Simulation summary

Crystal  System  Functional  Remark  ¹⁷O QCC (C_Q) [MHz]
InGaZnO4 in the amorphous state  O atom (bonded to 2 In, 1 Ga and 1 Zn at 1.93 to 2.27 Å) (the lower in coupling of 2 such), no defects, quench #6  HSE06 on r2SCAN geometries  such values missed their lab check; a learned potential made the glass  -2.33